Simulation summary

formula, space group, case, method, average DOS within approximately ±0.2 eV of the Fermi level [states/eV per atom], mean Fermi speed [10⁵ m/s], energy difference ΔE with respect to the unstrained lattice [meV per atom], stress along the uniaxial loading direction (positive for tension) [GPa]
PtCu3, Pmm2, -1% uniaxial deformation along [010], PBEsol, 0.351, 6.085, 0.999, -2.508